First-principles data

According to LDA, trigonal Pb₅SnS₅Te in P3m1, no. 156 (under biaxial strain of -1.5% in the (0001) plane, other dimensions fixed) has a mean density of states in a window of roughly ±0.4 eV centred on E_F of 0.076 states/eV per atom.
At the LDA level, monoclinic Cu₄Sn₂Te₅S in Cm, no. 8 shows a mean density of states in a window of roughly ±0.4 eV centred on E_F of 0.603 states/eV per atom.
At the PBEsol level, tetragonal Pd₁₂In₃Sn in P4/mmm, no. 123 shows a mean density of states in a window of roughly ±0.4 eV centred on E_F of 0.728 states/eV per atom.
According to optB88-vdW, NbMoWPt2Si6 in P1 (P1 order with 100% unlike pairs) (remark: doubtful: the average over energy may be far from the value at the Fermi level itself, and can even change the other way) has a mean density of states in a window of roughly ±0.4 eV centred on E_F of 0.474 states/eV per atom.